[PET-OMat-S (machine-learned potential)] Ga2 V1 Zn1 (space group I4̄m2, tetragonal), (100) slab, slab thickness = 7.3 Å: surface energy = 1.5 J m-2
[r²SCAN] Au1 Ba1 Sn3 (space group I4mm, tetragonal), (100) slab, slab thickness = 5.0 Å: surface energy = 0.5 J m-2
[LDA] WMo (space group Fd-3m), (111) surface, 7.3 Å film (remark: doubtful: it includes the strain energy of another functional's geometry): surface energy = 4.1 J m-2
[LDA] Ag1 In1 Se2 (space group P3m1, trigonal), (112̄0) slab, slab thickness = 4.3 Å (remark: doubtful: it includes the strain energy of another functional's geometry): surface energy = 0.3 J m-2
[MACE-MPA-0 (machine-learned potential)] Ag6 Al1 In1 (space group R3̄, rhombohedral), (112̄0) slab, slab thickness = 7.6 Å: surface energy = 0.7 J m-2
[r²SCAN] VW2Si6 (space group I4/mmm), (110) surface, 4.5 Å film: surface energy = 2.3 J m-2
[r²SCAN+rVV10] PdNi2 (space group P-3m1), (10-10) surface, 9.0 Å film (remark: doubtful: it includes the strain energy of another functional's geometry): surface energy = 2.1 J m-2
[r²SCAN+rVV10] Pb3 Se4 Sn1 (space group I4/mmm, tetragonal), (100) slab, slab thickness = 15.2 Å (remark: doubtful): surface energy = 0.3 J m-2
[LDA] Ru4NiSi5 (space group C2/m), (100) surface, 11.7 Å film (remark: doubtful: it includes the strain energy of another functional's geometry): surface energy = 2.0 J m-2
[EAM (force field)] Ni3Al (space group Pmmn), (001) surface, 4.3 Å film: surface energy = 2.1 J m-2
[optPBE-vdW] Ag1 Au4 Pt1 (space group Cmc2₁, orthorhombic), (010) slab, slab thickness = 22.1 Å (remark: doubtful: it includes the strain energy of another functional's geometry): surface energy = 1.1 J m-2
[LDA] In2 Mg1 Rh3 (space group P3̄m1, trigonal), (101̄0) slab, slab thickness = 11.6 Å (remark: doubtful: it includes the strain energy of another functional's geometry): surface energy = 2.2 J m-2
[MS-B86bl] Au4InSnSb2 (space group I4/mmm), (100) surface, 8.5 Å film (remark: doubtful: it includes the strain energy of another functional's geometry): surface energy = 0.3 J m-2
[r²SCAN+D3(BJ)-ATM] Ba1 O6 Ta2 (space group C2/m, monoclinic), (110) slab, slab thickness = 14.3 Å: surface energy = 0.8 J m-2
[PET-OMat-S+D3(BJ) (machine-learned potential)] Al4P3As (space group P3m1), (11-20) surface, 3.9 Å film: surface energy = 0.9 J m-2
[LDA] Al3 As1 P1 Sb1 (space group C222₁, orthorhombic), (110) slab, slab thickness = 11.0 Å (remark: doubtful: it includes the strain energy of another functional's geometry): surface energy = 1.2 J m-2
[PBEsol] Pb3 S2 Se1 (space group Immm, orthorhombic), (010) slab, slab thickness = 12.0 Å: surface energy = 0.2 J m-2
[SevenNet-l3i5 (machine-learned potential)] B1 Ru1 (space group P6₃/mmc, hexagonal), (101̄0) slab, slab thickness = 4.9 Å: surface energy = 2.1 J m-2
[LDA] Au1 Ba2 O4 (space group I4/mmm, tetragonal), (001) slab, slab thickness = 19.3 Å (remark: doubtful: it includes the strain energy of another functional's geometry): surface energy = 0.7 J m-2
[HSE12s] Ag2 Hg1 I4 (space group I4̄2m, tetragonal), (101) slab, slab thickness = 11.3 Å (remark: doubtful: it includes the strain energy of another functional's geometry): surface energy = 0.1 J m-2
[r²SCAN] B2 N1 P1 (space group Pmn2₁, orthorhombic), (100) slab, slab thickness = 12.9 Å: surface energy = -0.1 J m-2
[HSE12] Ga1 I4 Na3 (space group I4/mmm, tetragonal), (100) slab, slab thickness = 9.6 Å (remark: doubtful: it includes the strain energy of another functional's geometry): surface energy = 0.1 J m-2
[HSE06] Al8 Ge1 Ir2 (space group C2/m, monoclinic), (010) slab, slab thickness = 21.4 Å (remark: doubtful: it includes the strain energy of another functional's geometry): surface energy = 1.4 J m-2
[r²SCAN] GaSiO3 (space group P-31m), (11-20) surface, 4.7 Å film (remark: doubtful: the cells may differ in a second way, such as a distortion that only some of them made, so their differences needn't come from the stated change): surface energy = 1.1 J m-2
[HISS] C1 Cr3 N1 (space group Cmcm, orthorhombic), (110) slab, slab thickness = 5.3 Å (remark: doubtful: it includes the strain energy of another functional's geometry): surface energy = 2.4 J m-2
[PBEsol] MgTl2SiTe4 (space group I-42m), (100) surface, 16.7 Å film: surface energy = 0.2 J m-2
[HSE06] Gd2S3-type Y2O3 (space group Pnma), (001) surface, 12.8 Å film: surface energy = 1.9 J m-2; vs lab value: Y2O3 (cubic, Ia-3): mean surface energy 1.66 J/m² (surface enthalpy)
[HSE06] Ni3 Ta1 (space group P6₃/mmc, hexagonal), (101̄0) slab, slab thickness = 8.8 Å (remark: doubtful: it includes the strain energy of another functional's geometry): surface energy = 2.5 J m-2
[WC] SrCuRhSb2 (space group P4/nmm), (100) surface, 4.5 Å film: surface energy = 0.7 J m-2
[HSE06] Pb1 Sr3 Te4 (space group P4/mmm, tetragonal), (110) slab, slab thickness = 9.8 Å: surface energy = 0.3 J m-2
[BLYP] Ga1 Hf2 N1 (space group R3̄m, rhombohedral), (112̄0) slab, slab thickness = 7.9 Å (remark: doubtful: it includes the strain energy of another functional's geometry): surface energy = 1.5 J m-2
[TM] AlB2-type BaGa2 (space group P6/mmm), (11-20) surface, 17.5 Å film (remark: doubtful: it includes the strain energy of another functional's geometry): surface energy = 1.0 J m-2